{"compound": "aqueous cleavage of the Si-O bond of SiF-O at a corner of the prism Si6O9, on the edge between its two triangles, whose other corners bear H (a cluster model of SiO2) by water (helped by H3PO4)", "system": "3 additional explicit water molecules, 1 M etchant, associative mechanism", "method": "ωB97M-V/SMD//B3LYP-D4", "remark": "this method missed its lab check", "Gibbs energy of the product complex relative to the separated reactants (25 °C) [kJ/mol]": 20.0}
{"compound": "F⁻-induced Si-Ge bond rupture with NH₄⁺ present in the SiH(OH)₂-GeH₃ cluster model of SiGe in aqueous media", "system": "associative route in 1 M pre-associated etchant with 3 extra explicit solvent waters", "method": "r²SCAN-D4/SMD//B3LYP-D4", "remark": "this method missed its lab check", "Gibbs energy of the product complex relative to the separated reactants (25 °C) [kJ/mol]": -81.4}
{"compound": "aqueous Si(NH₂)(OH)₂-OSiH₃ + H₃PO₄ + H₃O⁺ reaction (Si–O cleavage, silicon oxynitride cluster model)", "system": "associative route in 1 M pre-associated etchant with 3 extra explicit solvent waters", "method": "ωB97M-V/C-PCM//B3LYP-D4", "remark": "this method missed its lab check", "Gibbs energy of the product complex relative to the separated reactants (25 °C) [kJ/mol]": 10.0}
{"compound": "attack of NH₂O⁻ on Si(OH)₂F-CH₂SiH₃ (a cluster representing SiC or SiCO) with Si–C cleavage in water", "system": "3 additional explicit water molecules, 1 M etchant, associative mechanism", "method": "PBE0-D3(BJ)/SMD//B3LYP-D4", "remark": "this method missed its lab check", "Gibbs energy of the product complex relative to the separated reactants (25 °C) [kJ/mol]": -88.0}